Computed values

At the r2SCAN level, beryllium-doped 4H-SiC (P6_3mc) with [Be_C] = 7.6×10²⁰ cm⁻³ (1.56% of that sublattice) (dopants: neutral and periodic, site: quasi-cubic, neighbors: 4 Si, lattice: undoped r2SCAN, site symmetry: 3m, SOC: off) (remark: not checked against measurements; another form is close in energy, and other methods may prefer it; the valence band edge is ill-defined) shows a theoretical mean energy of the majority-spin impurity band in the gap (above the valence band edge) of 0.46 eV, a theoretical bottom of the majority-spin impurity band in the gap (above the valence band edge) of 0.11 eV, a theoretical top of the majority-spin impurity band in the gap (above the valence band edge) of 0.76 eV, a filling of the majority-spin impurity band in the gap of 100 %, a share on Be of the majority-spin impurity band in the gap of 24 % and a share on Be's neighbors of the majority-spin impurity band in the gap of 25 %.
At the r2SCAN level, AlN (P63mc) with Sn on 2.78% of the Al sites (1.3×10²¹ cm⁻³) (periodic array of neutral dopants, at the undoped r2SCAN lattice, no spin-orbit coupling) (remark: not checked against measurements) shows a theoretical mean energy of the majority-spin impurity band in the gap (above the valence band edge) of 3.67 eV, a theoretical bottom of the majority-spin impurity band in the gap (above the valence band edge) of 3.47 eV, a theoretical top of the majority-spin impurity band in the gap (above the valence band edge) of 3.75 eV, a filling of the majority-spin impurity band in the gap of 100 %, a share on Sn of the majority-spin impurity band in the gap of 31 % and a share on Sn's neighbors of the majority-spin impurity band in the gap of 53 %.